Computed values

formula  system  theory  remark  result
InGaZnO4 in the amorphous phase  Zn atom (bonded to 4 O; 3.99 Å from the defect) at interstitial H (charge -1; as a hydroxyl; nearest metals Zn at 2.4 Å, Ga at 2.4 Å, Zn at 2.5 Å, In at 2.7 Å and In at 2.8 Å)  DFT (r2SCAN)  such values missed their lab check; a learned potential made the glass; metals trap two of the electrons, and in HSE06 such forms are almost never as stable as charge +1  C_Q (e²qQ/h) of ⁶⁷Zn 11.9 MHz; η (EFG) 0.34
In-Ga-Zn oxide (amorphous, 1:1:2 metal atomic ratio)  Zn atom (bonded to 4 O; 3.07 Å from the defect) at an O vacancy holding one H (charge -1; as H on metal; the missing O was bonded to 1 In and 2 Zn; nearest metals Zn at 1.6 Å, Zn at 1.9 Å, In at 2.0 Å, Zn at 3.0 Å and Zn at 3.1 Å)  LAK on r2SCAN geometries  such values missed their lab check; a learned potential made the glass; it may ionize in a larger cell; metals trap two of the electrons, and in HSE06 such forms are almost never as stable as charge +1  C_Q (e²qQ/h) of ⁶⁷Zn -18.8 MHz
amorphous oxide of Ga and Zn in the atomic ratio 1:5  Zn atom (bonded to 3 O; to 4 O without the defect; 2.32 Å from the defect) at an O vacancy (charge +2; the missing O was bonded to 4 Zn; nearest metals Zn at 2.1 Å, Zn at 2.3 Å, Zn at 2.3 Å, Zn at 2.4 Å and Zn at 2.9 Å)  DFT (r2SCAN)  such values missed their lab check; a learned potential made the glass  C_Q (e²qQ/h) of ⁶⁷Zn 54.8 MHz; η (EFG) 0.20
In-Ga-Zn oxide (amorphous, 1:3:6 metal atomic ratio)  Zn atom (bonded to 4 O; 3.63 Å from the defect) at interstitial H (charge -1; as H on metal; nearest metals Ga at 1.6 Å, Ga at 2.3 Å, Zn at 2.6 Å, Zn at 3.1 Å and Zn at 3.3 Å)  DFT (r2SCAN)  such values missed their lab check; a learned potential made the glass; usually not the lowest form at this charge  C_Q (e²qQ/h) of ⁶⁷Zn -16.7 MHz; η (EFG) 0.28
amorphous In-Ga-Zn oxide (In:Ga:Zn = 2:1:1)  Zn atom (bonded to 4 O; 2.01 Å from the defect) at an O vacancy (charge +2; the missing O was bonded to 2 Ga and 1 Zn; nearest metals Zn at 2.0 Å, Ga at 2.2 Å, Ga at 2.3 Å, Ga at 2.5 Å and Ga at 3.3 Å)  HSE06 on r2SCAN geometries  such values missed their lab check; a learned potential made the glass  C_Q (e²qQ/h) of ⁶⁷Zn 25.6 MHz
amorphous In-Ga-Zn oxide (In:Ga:Zn = 2:1:2)  Zn atom (bonded to 4 O; 3.27 Å from the defect) at an O vacancy holding one H (charge -1; as H on metal; the missing O was bonded to 1 In, 1 Ga and 1 Zn; nearest metals Ga at 1.8 Å, Zn at 2.0 Å, In at 2.5 Å, Zn at 3.0 Å and Zn at 3.3 Å)  HSE06 on r2SCAN geometries  such values missed their lab check; a learned potential made the glass; it may ionize in a larger cell; metals trap two of the electrons, and in HSE06 such forms are almost never as stable as charge +1; includes a lasting rearrangement of the glass  C_Q (e²qQ/h) of ⁶⁷Zn 12.9 MHz
amorphous In-Zn oxide (In:Zn = 1:3)  Zn atom (bonded to 4 O at 1.96 to 2.13 Å), defect-free, quenched sample 4  r2SCAN with semicore states  such values missed their lab check; a learned potential made the glass  C_Q (e²qQ/h) of ⁶⁷Zn 24.4 MHz